Computed values

With PBEsol, we obtain for Re_3/Ge(100)-p(2×2), clean, asymmetric dimers (lowest-energy isomer located, incl. any surface reaction) (remark: the same calculation in r2SCAN+rVV10 missed its lab check; an atom lies within the surface; may include a change of the surface itself; the lowest form lies wholly beneath the top layer; it reacts with the surface, and a lower structure may well be missing) a binding energy per atom against isolated adatoms (positive if bound) of 0.12 eV. Calculations on the elementary step *SiClI → *SiI + *Cl over Sc/Si-terminated ScSi(010) (lattice parameters ordered c < a < b) with rev-vdW-DF2 (remark: this method missed its lab check; the saddle is mainly another motion than the bond's breaking) yield an activation barrier from the adsorbed reactant of 0.02 eV. With PBEsol, we obtain for the band of the C-C stretch of CH bonded to two C and Ru (mixed with the bend of CH bonded to two C and Ru; the higher in wavenumber of 2 such; 2 modes per cell) at the reacting site after the step O-H* + RuCp2 → O-Ru(C5H5)* + CpH on hydroxylated m-HfO2(-111) surface (OH coverage: 2.3 nm⁻² terminal, 2.3 nm⁻² bridging) (slab model with a cell area of 1.3 nm²) (remark: the product may have lower forms) a mean length of the stretching bonds of 1.437 Å. Calculations on interstitially incorporated Ni in amorphous Y2O3 (net charge +2, Fermi energy at midgap, cell average over ground-state sites) with r2SCAN (remark: not checked against measurements; a learned potential made the glass; the glass settled further in some cells) yield a solution energy (against bulk Ni) of 1.31 eV and a solution energy (against a free Ni atom) of -3.28 eV. With PBEsol on rescaled r2SCAN geometries, we obtain for (10-10) cleavage through a layer of substitutional S on N sites in aluminum nitride [P63mc, no. 186] (wurtzite phase, S areal density 1.62 nm⁻², i.e. 1 per 4 in-plane primitive cells, no net charge, cleavage between atomic layers separated by 1.79 Å, mixed Al/N termination on each side) (remark: not checked against measurements) a change in the rigid work of separation per S atom (from the pure crystal's) of -3.50 eV, a peak traction (in rigid separation, estimated at r2SCAN's peak opening) of 37.8 GPa and a relative change in the peak traction (from the pure crystal's, estimated at r2SCAN's peak opening) of -10.3 %. With rev-vdW-DF2//r2SCAN+rVV10, we obtain for the reaction HCl(g) → Cl(surface) + 1/2 H2(g) on Cl-adsorbed Co(0001) (θ = 14.3 Cl/nm², initially adsorbate-free surface) (in-plane supercell area: 0.63 nm2) (remark: r2SCAN+rVV10 missed its lab check; a rebuilt layer, which a real surface needn't reach) a mean reaction energy (from zero up to this coverage) of -0.66 eV. With r2SCAN ΔSCF on r2SCAN+rVV10 geometries, we obtain for an O atom (in C4FeO4; bonded to C; one of 4 alike) of reacted Fe(CO)5 (split into C4FeO4 (on Cu) and CO (on Cu)) on clean Cu(111) (θ = 1.14 nm⁻²) (remark: not checked against measurements; other products may be lower) a core-level O 1s binding-energy shift (relative to O bonded to C in gaseous Fe(CO)5, a mean over 5 such atoms, after adding the adsorbate-free surface's work function) of -3.61 eV, an initial-state part of the O 1s shift (relative to O bonded to C in gaseous Fe(CO)5, a mean over 5 such atoms, after adding the adsorbate-free surface's work function) of -0.67 eV and a final-state (screening) part of the O 1s shift (relative to O bonded to C in gaseous Fe(CO)5, a mean over 5 such atoms, after adding the adsorbate-free surface's work function) of -2.94 eV. With r2SCAN, we obtain for Hf at the Σ9 (114)[1-10] symmetric tilt grain boundary in bcc Mo (substituting for Mo 2.6 Å from the boundary plane, one solute atom per 0.84 nm²) (remark: this method missed its lab check) a segregation energy from a substitutional site in bulk Mo (negative if bound) of -0.05 eV. With r2SCAN, we obtain for one hydrogen atom introduced into the amorphous W36Si14N50 structure (cell average, transition state limiting the easiest long-range path) (remark: a learned potential made the glass) a distance from H to the nearest host atom of 1.52 Å and a coordination number of H of 2. Calculations on O2 adsorbed on the bare (0001) facet of Re (coverage 0.95 per nm², reacted: split into 2 × O (on Re), 1 O-O bond opened) with rev-vdW-DF2 (remark: the same calculation in r2SCAN+rVV10 missed its lab check; other products may be lower) yield a reactive adsorption energy from the gas (negative if exothermic) of -7.40 eV. Calculations on near-interface N_O plus H in an a-HfO2/a-InGa3Zn2O8 stack (0.6 Å from interface 1 on the amorphous InGa3Zn2O8 side) with r2SCAN (remark: one site in one model; one charge is only metastable; the glass itself may hold the carrier; the passivant doesn't stay bonded at the defect; includes a wider rearrangement of the stack; the same calculation in HSE06 missed its lab check) yield a transition level above valence band of amorphous InGa3Zn2O8 (+4/+3) of 1.74 eV and a transition level above valence band of amorphous InGa3Zn2O8 (+2/+1) of 1.86 eV. With HSE06, we obtain for O at an interstitial site adjacent to N at an interstitial site in diamond cubic silicon (M_tot = 0 μ_B at q = +1, M_tot = 1 μ_B at q = 0) (remark: one charge is never the lowest (negative U); such energies were too low in their lab check) a vertical photoionization energy (electron release from charge 0) of 0.84 eV and a vertical emission energy if radiative (hole capture at charge 0) of 0.30 eV.